DFT results

| formula | symmetry | theory | remark | formation energy [eV per atom] |
|---|---|---|---|---|
| AuAgIr2Y4C2 | I4/mmm | vdW-DF-cx | doubtful: it includes the strain energy of another functional's geometry | -0.7 |